Computed values

the reaction CH2CHCHCH2* → CH2CHCHCH* + H* on Ru(10-15) was studied in RPBE//rev-vdW-DF2, where its E_a from the adsorbed reactant equals 1.16 eV and its E_TS relative to the gas-phase reactant equals -0.88 eV.